Relaxed structures from a DFT study of the As vacancy at the As core of the perfect 60° dislocation in GaAs (F-43m)

They can include metastable forms and reference structures, such as a clean host or a free molecule. Learned potentials proposed many of the starting structures, and made any amorphous part.

The defect in the dipole's cell (As287Ga288, charge +1), relaxed in r2SCAN:
575
Lattice="18.9511 -19.7375 -0.8986 22.6495 19.7375 0.508 0 0 16.0337" pbc="T T T"
As 24.823 -0.432 -0.226
As 23.019 -3.707 0.013
Ga 18.343 -2.882 0
Ga 25.325 -2.868 0.016
Ga 23.184 -6.171 0.143
As 16.101 -3.75 0.086
As 20.646 -16.861 0.208
Ga 23.025 -16.028 0.206
As 23.188 -13.56 0.236
As 25.605 -10.275 0.232
Ga 20.929 -9.454 0.224
As 20.876 -6.992 0.165
As 27.958 -6.922 0.209
Ga 16.271 -6.195 0.229
As 30.337 -3.436 0.19
Ga 16.125 -16.039 0.267
As 16.277 -13.584 0.326
Ga 25.549 -12.766 0.251
Ga 18.58 -12.745 0.265
As 18.625 -10.287 0.267
Ga 27.951 -9.442 0.274
Ga 30.3 -5.994 0.274
As 11.132 -0.626 0.334
Ga 14.067 -9.484 0.391
As 14.013 -7.055 0.389
Ga 11.6 -3 0.365
As 11.782 -10.283 0.513
Ga 32.877 -2.74 0.494
Ga 9.468 -6.359 0.615
As 7.161 -7.046 0.72
As 40.43 -0.439 0.662
As 33.502 -0.318 0.736
Ga 35.915 0.444 0.692
As 9.453 -3.979 0.753
As 36.461 2.868 0.837
Ga 5.157 -2.855 0.873
Ga 1.202 0.44 1.045
Ga 32.139 3.972 1.007
Ga 34.443 7.045 0.962
As 5.677 -0.441 1.054
As 8.779 2.696 1.136
As 29.903 3.113 1.143
As 32.131 6.361 1.06
Ga 8.1 0.24 1.183
Ga 11.276 3.399 1.239
Ga 27.562 7.079 1.24
Ga 29.812 10.284 1.161
As 11.305 5.969 1.261
Ga 13.634 6.906 1.328
As 13.652 9.431 1.28
As 27.522 9.498 1.256
Ga 25.328 13.589 1.338
Ga 25.447 3.745 1.413
As 18.401 6.147 1.41
As 25.314 6.19 1.353
Ga 20.71 6.981 1.406
As 20.667 9.44 1.377
Ga 15.997 10.263 1.351
Ga 22.972 10.281 1.351
As 23.025 12.736 1.379
As 16.061 12.753 1.356
Ga 18.422 13.553 1.397
As 25.496 16.039 1.416
As 14.411 -0.561 1.532
As 16.244 2.826 1.466
As 23.211 2.862 1.506
Ga 18.553 3.685 1.498
As 18.621 16.017 1.458
Ga 20.996 16.862 1.464
Ga 16.674 0.382 1.666
Ga 23.621 0.424 1.735
As 21.362 -0.44 1.753
As 28.274 -0.356 1.774
As 19.527 -3.718 2.024
Ga 21.803 -2.88 1.988
As 26.606 -3.656 2.064
Ga 14.976 -2.925 2.093
Ga 28.951 -2.77 2.122
Ga 30.27 0.907 2.066
Ga 19.538 -16.025 2.22
Ga 22.039 -12.735 2.24
As 22.093 -10.269 2.23
Ga 24.423 -9.453 2.226
As 17.427 -7.018 2.227
As 24.39 -6.976 2.163
Ga 19.706 -6.175 2.162
Ga 26.717 -6.137 2.188
As 17.202 -16.885 2.257
As 19.71 -13.565 2.262
Ga 15.182 -12.735 2.345
As 29.116 -10.324 2.296
Ga 17.487 -9.468 2.277
As 31.475 -6.891 2.309
As 12.767 -3.833 2.342
As 15.202 -10.299 2.375
Ga 12.864 -6.287 2.412
Ga 10.636 -9.518 2.542
Ga 33.853 -6.125 2.454
As 34.014 -3.64 2.505
As 10.602 -7.112 2.6
Ga 36.452 -2.864 2.568
Ga 6.084 -6.178 2.741
Ga 8.469 -2.92 2.747
As 36.971 -0.433 2.684
Ga 39.355 0.419 2.674
As 6.194 -3.748 2.84
Ga 32.572 0.731 2.784
Ga 35.463 3.788 2.861
As 35.539 6.212 2.943
As 9.366 -0.687 3.039
As 2.272 -0.415 3.046
As 33.172 3.088 2.98
Ga 4.654 0.43 3.073
As 5.207 2.861 3.105
Ga 7.655 3.622 3.133
Ga 30.997 7.119 3.087
As 30.964 9.522 3.143
Ga 28.762 3.908 3.165
As 7.752 6.112 3.163
As 28.718 6.316 3.226
Ga 10.127 6.883 3.233
As 24.117 9.461 3.347
Ga 12.484 10.314 3.261
Ga 26.398 10.317 3.275
As 26.436 12.754 3.323
As 12.596 2.666 3.353
As 26.599 2.916 3.423
Ga 14.984 3.608 3.44
As 14.857 6.095 3.361
As 21.884 6.162 3.414
Ga 17.198 6.947 3.402
Ga 24.164 7.012 3.361
As 17.17 9.428 3.364
Ga 19.503 10.255 3.381
As 19.568 12.722 3.398
Ga 21.898 13.561 3.393
Ga 24.432 16.89 3.438
Ga 13.488 0.379 3.528
As 19.767 2.858 3.525
Ga 22.044 3.707 3.495
As 22.096 16.02 3.458
As 17.895 -0.45 3.718
Ga 20.163 0.415 3.717
Ga 27.045 0.5 3.726
As 24.824 -0.431 3.781
As 23.019 -3.708 4.022
Ga 18.362 -2.88 4.011
Ga 25.326 -2.868 4.024
As 16.127 -3.771 4.095
As 20.646 -16.861 4.216
Ga 23.025 -16.026 4.209
As 23.187 -13.559 4.244
As 25.605 -10.274 4.24
Ga 20.93 -9.456 4.232
As 20.878 -6.993 4.174
As 27.958 -6.922 4.216
Ga 16.28 -6.219 4.235
Ga 23.185 -6.172 4.152
As 30.338 -3.436 4.197
Ga 16.125 -16.039 4.275
As 16.277 -13.584 4.335
Ga 25.548 -12.764 4.261
Ga 18.581 -12.745 4.274
As 18.626 -10.288 4.276
Ga 27.951 -9.442 4.28
Ga 30.3 -5.993 4.281
Ga 14.07 -9.493 4.394
As 14.016 -7.064 4.399
Ga 11.67 -3.485 4.441
As 11.783 -10.287 4.52
Ga 32.879 -2.738 4.502
Ga 9.466 -6.346 4.631
As 7.158 -7.033 4.728
As 9.385 -3.925 4.737
As 40.427 -0.438 4.67
As 33.503 -0.317 4.744
Ga 35.916 0.444 4.7
As 36.462 2.868 4.845
Ga 5.183 -2.844 4.862
Ga 8.237 0.27 4.932
Ga 32.139 3.971 5.016
Ga 34.443 7.042 4.969
As 5.771 -0.44 5.054
Ga 1.199 0.44 5.053
As 8.808 2.726 5.147
As 32.13 6.36 5.068
As 29.902 3.113 5.152
Ga 27.565 7.083 5.248
Ga 29.819 10.291 5.17
Ga 11.3 3.458 5.327
As 11.307 6.001 5.266
Ga 13.643 6.917 5.345
As 13.654 9.438 5.286
As 27.526 9.506 5.264
Ga 25.336 13.595 5.343
Ga 25.449 3.748 5.421
As 18.403 6.149 5.421
As 25.316 6.194 5.362
Ga 20.713 6.983 5.413
As 20.669 9.443 5.385
Ga 15.999 10.267 5.359
Ga 22.975 10.284 5.358
As 23.031 12.74 5.386
As 16.062 12.755 5.363
Ga 18.423 13.554 5.405
As 25.515 16.045 5.421
As 16.254 2.833 5.489
As 23.213 2.864 5.515
Ga 18.565 3.688 5.506
As 18.621 16.019 5.465
Ga 20.996 16.863 5.472
As 14.419 -0.562 5.626
Ga 16.689 0.394 5.675
Ga 23.624 0.426 5.742
As 21.365 -0.439 5.76
As 28.275 -0.357 5.782
As 19.529 -3.718 6.039
Ga 21.805 -2.879 5.998
As 26.606 -3.656 6.073
Ga 14.972 -2.974 6.076
Ga 28.952 -2.77 6.13
Ga 30.27 0.906 6.074
Ga 19.538 -16.024 6.228
Ga 22.038 -12.735 6.249
As 22.093 -10.269 6.239
Ga 24.423 -9.453 6.235
As 17.429 -7.019 6.242
As 24.39 -6.976 6.172
Ga 19.707 -6.175 6.17
Ga 26.718 -6.137 6.196
As 17.202 -16.884 6.266
As 19.71 -13.565 6.271
As 29.116 -10.318 6.305
Ga 17.487 -9.469 6.287
As 31.476 -6.889 6.317
Ga 15.182 -12.735 6.353
As 15.201 -10.298 6.385
Ga 12.885 -6.325 6.442
Ga 10.634 -9.518 6.544
Ga 33.854 -6.124 6.462
As 12.796 -3.888 6.481
As 34.015 -3.638 6.513
As 10.608 -7.112 6.604
Ga 36.452 -2.863 6.576
As 36.971 -0.432 6.694
Ga 39.354 0.419 6.684
Ga 6.075 -6.195 6.763
Ga 8.454 -3.049 6.846
Ga 32.572 0.731 6.792
As 6.161 -3.763 6.853
Ga 35.463 3.788 6.869
As 2.293 -0.415 7.04
As 33.172 3.087 6.988
As 35.539 6.212 6.951
As 9.077 -0.693 7.057
Ga 4.685 0.431 7.052
As 5.206 2.864 7.109
Ga 7.646 3.62 7.14
Ga 30.996 7.118 7.095
Ga 28.761 3.908 7.173
As 7.754 6.112 7.17
As 28.718 6.316 7.235
Ga 10.128 6.893 7.249
As 30.962 9.521 7.152
As 12.666 2.726 7.342
Ga 12.485 10.317 7.269
Ga 26.396 10.312 7.285
As 26.428 12.748 7.333
As 26.598 2.917 7.432
As 14.879 6.127 7.371
As 21.884 6.162 7.423
Ga 17.209 6.97 7.412
Ga 24.163 7.012 7.37
As 17.18 9.445 7.372
As 24.115 9.46 7.355
Ga 19.511 10.266 7.39
As 19.574 12.73 7.406
Ga 21.904 13.566 7.4
Ga 24.439 16.893 7.439
Ga 13.146 0.276 7.511
As 19.768 2.861 7.536
Ga 14.991 3.648 7.451
Ga 22.044 3.708 7.504
As 22.103 16.024 7.464
As 17.893 -0.446 7.733
Ga 20.16 0.416 7.719
Ga 27.046 0.501 7.734
As 24.825 -0.431 7.789
As 23.02 -3.707 8.032
Ga 18.35 -2.879 8.02
Ga 25.326 -2.868 8.033
As 16.113 -3.756 8.117
As 20.648 -16.86 8.223
Ga 23.026 -16.026 8.218
As 25.605 -10.274 8.249
Ga 20.93 -9.454 8.241
As 20.878 -6.992 8.183
As 27.958 -6.919 8.225
Ga 16.278 -6.203 8.246
Ga 23.185 -6.171 8.16
As 30.337 -3.435 8.206
Ga 16.124 -16.038 8.283
As 16.276 -13.583 8.343
As 23.188 -13.559 8.252
Ga 25.549 -12.765 8.269
Ga 18.58 -12.745 8.283
As 18.626 -10.287 8.287
Ga 27.95 -9.438 8.29
Ga 30.3 -5.992 8.29
Ga 14.072 -9.5 8.409
As 14.027 -7.076 8.431
As 11.138 -0.655 8.395
As 11.782 -10.285 8.526
Ga 11.622 -3.022 8.476
Ga 32.878 -2.739 8.511
Ga 9.468 -6.375 8.644
As 7.158 -7.048 8.741
As 40.436 -0.437 8.674
Ga 35.913 0.445 8.709
As 9.459 -3.991 8.778
As 33.501 -0.318 8.753
Ga 5.17 -2.852 8.887
As 36.461 2.869 8.853
Ga 32.138 3.971 9.024
Ga 34.443 7.044 8.976
As 5.722 -0.437 9.074
Ga 8.144 0.344 9.053
Ga 1.213 0.44 9.051
As 32.13 6.361 9.076
As 8.821 2.755 9.153
As 29.902 3.113 9.16
Ga 29.811 10.281 9.18
Ga 11.343 3.467 9.303
As 11.311 6.011 9.274
Ga 27.562 7.078 9.257
As 13.657 9.448 9.295
As 27.521 9.498 9.273
Ga 25.447 3.746 9.43
As 18.408 6.158 9.429
As 25.314 6.19 9.37
Ga 13.648 6.929 9.351
Ga 20.715 6.987 9.422
As 20.671 9.447 9.394
Ga 16.003 10.274 9.368
Ga 22.976 10.285 9.367
As 23.029 12.74 9.395
As 16.065 12.761 9.371
Ga 18.426 13.558 9.413
Ga 25.332 13.592 9.354
As 25.505 16.044 9.431
As 16.257 2.844 9.491
As 23.211 2.863 9.524
Ga 18.561 3.696 9.515
As 18.624 16.021 9.473
Ga 21 16.865 9.478
As 14.459 -0.532 9.578
Ga 16.686 0.401 9.695
Ga 23.621 0.425 9.748
As 21.363 -0.438 9.766
As 28.273 -0.356 9.792
As 19.525 -3.716 10.046
Ga 21.801 -2.878 10.005
As 26.606 -3.656 10.083
Ga 14.934 -2.925 10.097
Ga 28.951 -2.77 10.139
Ga 30.269 0.906 10.084
Ga 19.538 -16.024 10.235
As 22.093 -10.268 10.247
Ga 24.423 -9.453 10.244
As 24.39 -6.976 10.181
Ga 19.705 -6.173 10.179
Ga 26.717 -6.137 10.206
As 17.202 -16.883 10.274
As 19.71 -13.565 10.279
Ga 22.039 -12.734 10.257
As 29.116 -10.314 10.313
Ga 17.486 -9.464 10.295
As 17.427 -7.015 10.251
As 31.476 -6.886 10.326
Ga 15.182 -12.737 10.364
As 15.203 -10.302 10.399
Ga 12.867 -6.271 10.44
As 12.758 -3.855 10.431
Ga 33.855 -6.122 10.471
As 34.016 -3.637 10.521
Ga 10.637 -9.523 10.556
As 10.611 -7.123 10.618
Ga 36.454 -2.862 10.584
As 36.973 -0.432 10.7
Ga 39.357 0.419 10.687
Ga 6.072 -6.203 10.77
Ga 8.453 -3.079 10.822
Ga 32.572 0.732 10.802
As 6.155 -3.771 10.867
Ga 35.463 3.789 10.878
As 33.171 3.088 10.996
As 35.538 6.213 10.959
As 9.051 -0.713 11.096
As 2.279 -0.413 11.054
Ga 4.658 0.437 11.08
As 5.204 2.866 11.119
Ga 30.995 7.116 11.104
Ga 7.647 3.625 11.155
Ga 28.761 3.906 11.182
As 7.756 6.115 11.179
As 28.717 6.313 11.243
As 30.963 9.518 11.161
As 12.665 2.715 11.333
Ga 10.13 6.899 11.255
Ga 12.486 10.321 11.278
Ga 26.393 10.309 11.294
As 26.425 12.744 11.342
Ga 13.133 0.247 11.447
As 26.597 2.915 11.441
Ga 14.985 3.647 11.448
As 14.878 6.129 11.376
As 21.884 6.163 11.431
Ga 17.207 6.972 11.419
Ga 24.163 7.011 11.379
As 17.18 9.447 11.381
As 24.113 9.459 11.364
Ga 19.51 10.267 11.398
As 19.573 12.731 11.414
Ga 21.902 13.566 11.409
As 19.768 2.863 11.543
Ga 22.043 3.709 11.513
As 22.099 16.024 11.473
Ga 24.434 16.892 11.451
As 17.91 -0.442 11.738
Ga 20.168 0.418 11.732
Ga 27.042 0.499 11.743
As 24.819 -0.431 11.799
As 23.016 -3.706 12.04
Ga 18.342 -2.877 12.026
Ga 25.323 -2.868 12.042
As 16.106 -3.752 12.115
As 20.645 -16.86 12.231
Ga 23.023 -16.024 12.228
Ga 20.928 -9.454 12.25
As 20.876 -6.992 12.192
As 27.959 -6.922 12.235
Ga 23.183 -6.171 12.169
As 30.338 -3.435 12.215
Ga 16.125 -16.039 12.293
As 23.188 -13.557 12.26
Ga 25.55 -12.765 12.279
Ga 18.58 -12.743 12.292
As 18.624 -10.285 12.296
As 25.606 -10.274 12.258
Ga 27.952 -9.442 12.301
Ga 16.27 -6.195 12.252
Ga 30.3 -5.993 12.3
As 16.276 -13.583 12.355
Ga 14.068 -9.486 12.414
As 14.016 -7.062 12.42
Ga 11.637 -3.012 12.448
As 11.132 -0.639 12.414
As 11.784 -10.288 12.537
Ga 32.88 -2.738 12.519
Ga 9.468 -6.365 12.647
As 7.158 -7.048 12.749
As 40.428 -0.437 12.683
Ga 35.917 0.445 12.717
As 9.467 -3.983 12.774
As 33.505 -0.316 12.761
Ga 5.165 -2.855 12.899
As 36.462 2.869 12.862
Ga 32.138 3.97 13.033
Ga 34.443 7.042 12.986
As 5.709 -0.44 13.088
Ga 8.133 0.331 13.094
Ga 1.198 0.441 13.064
As 32.13 6.359 13.085
As 8.815 2.747 13.164
As 29.902 3.112 13.169
Ga 29.812 10.282 13.188
Ga 11.335 3.466 13.284
As 11.309 6.01 13.277
Ga 27.561 7.077 13.265
As 13.656 9.446 13.304
As 27.521 9.497 13.282
Ga 25.446 3.745 13.439
As 18.405 6.156 13.436
As 25.313 6.189 13.379
Ga 13.646 6.927 13.355
Ga 20.712 6.986 13.431
As 20.669 9.445 13.402
Ga 16.001 10.272 13.376
Ga 22.974 10.283 13.376
As 23.027 12.739 13.404
As 16.064 12.76 13.38
Ga 18.425 13.557 13.422
Ga 25.33 13.591 13.363
As 25.5 16.042 13.441
As 16.252 2.842 13.493
As 23.21 2.862 13.533
Ga 18.556 3.693 13.521
As 18.621 16.021 13.482
Ga 20.996 16.863 13.487
As 14.464 -0.541 13.554
Ga 16.685 0.399 13.687
As 21.361 -0.438 13.781
As 28.273 -0.357 13.8
Ga 23.62 0.424 13.762
Ga 21.799 -2.879 14.015
As 19.522 -3.716 14.052
As 26.605 -3.656 14.09
Ga 14.933 -2.924 14.095
Ga 28.951 -2.77 14.147
Ga 30.269 0.905 14.091
Ga 19.538 -16.025 14.245
As 24.39 -6.976 14.189
Ga 19.701 -6.172 14.188
Ga 26.717 -6.137 14.214
As 17.203 -16.886 14.283
As 19.71 -13.566 14.287
Ga 22.039 -12.735 14.266
As 22.093 -10.269 14.255
As 29.117 -10.326 14.325
Ga 17.483 -9.46 14.305
Ga 24.423 -9.453 14.252
As 17.421 -7.011 14.257
As 31.475 -6.891 14.336
Ga 15.181 -12.731 14.373
As 15.199 -10.293 14.404
Ga 12.866 -6.269 14.435
As 12.756 -3.855 14.42
Ga 33.853 -6.125 14.481
As 34.015 -3.639 14.531
Ga 10.636 -9.52 14.563
As 10.611 -7.12 14.623
Ga 36.453 -2.864 14.594
As 36.972 -0.433 14.71
Ga 39.356 0.418 14.7
Ga 6.069 -6.202 14.776
Ga 8.454 -3.084 14.816
Ga 32.572 0.731 14.809
As 6.154 -3.773 14.877
Ga 35.463 3.789 14.887
As 33.172 3.087 15.005
As 35.539 6.214 14.969
As 9 -0.715 15.145
As 2.265 -0.415 15.062
Ga 4.64 0.439 15.085
As 5.199 2.865 15.127
Ga 30.995 7.117 15.112
Ga 7.643 3.615 15.167
Ga 28.761 3.906 15.191
As 7.754 6.108 15.188
As 30.963 9.519 15.169
As 12.655 2.726 15.325
As 28.717 6.314 15.252
Ga 10.13 6.88 15.267
Ga 12.484 10.314 15.288
Ga 26.392 10.308 15.302
Ga 13.095 0.268 15.361
As 26.597 2.915 15.449
Ga 14.982 3.643 15.45
As 14.875 6.123 15.383
As 21.881 6.16 15.44
Ga 17.205 6.968 15.426
Ga 24.161 7.008 15.387
As 17.178 9.443 15.389
As 24.111 9.456 15.373
Ga 19.508 10.263 15.407
As 19.571 12.728 15.423
As 26.423 12.743 15.351
Ga 21.9 13.564 15.418
Ga 22.039 3.706 15.521
As 22.095 16.022 15.482
Ga 24.429 16.89 15.461
As 19.762 2.859 15.551
As 17.893 -0.449 15.742
Ga 20.158 0.415 15.746
Ga 27.044 0.5 15.752
